When Ac1 Np1 O6 Sc1 (P-31c) is calculated with r²SCAN, the calculated E_g is 2.14 eV.
We ran r²SCAN on Cu1 Ni1 (Cmmm) and found that its calculated E_g is 0.00 eV.
We ran HSE on Br1 Cu1 O8 S2 (C2/m) and found that its calculated E_g is 0.95 eV.
We ran HSE on C20H20Cu5N6O14 (P-1) and found that its calculated E_g is 3.85 eV.
We ran HSE on Ag1 Al1 Se2 (P-4m2) and found that its calculated E_g is 1.85 eV. Experimentally, Ag1 Al1 Se2 (chalcopyrite, I-42d) has a band gap of 2.55 eV.
We ran HSE on B1 Bi1 O12 S3 (C2/c) and found that its calculated E_g is 6.17 eV.
When Ce2 Cs2 S5 (Cmce) is calculated with r²SCAN+rVV10, the calculated E_g is 0.71 eV.
We ran r²SCAN+U on Co1 Ni1 O6 Pr2 (R-3) (remark: 4f levels left out) and found that its calculated E_g is 0.63 eV.
We ran HSE on Br6 Ca2 Pb1 (C2/m) and found that its calculated E_g is 4.29 eV.
When ordered Na0.5Li1.5TiO3 (C2/m) is calculated with HSE, the calculated E_g is 4.79 eV.
We ran HSE on cubic CdO2 (Pa-3) and found that its calculated E_g is 3.15 eV.
We ran HSE on Ca1 Ga1 S4 Sc1 (Imma) and found that its calculated E_g is 1.05 eV.
We ran HSE on Al1 Bi2 La1 (P6/mmm) and found that its calculated E_g is 0.00 eV.
We ran HSE on As3 O9 Sc1 (Cc) and found that its calculated E_g is 5.40 eV.
We ran HSE on Sc6GeTe2Se3 (C2/m) and found that its calculated E_g is 0.00 eV.
We ran HSE on Cr1 F5 (Pnma) and found that its calculated E_g is 3.09 eV.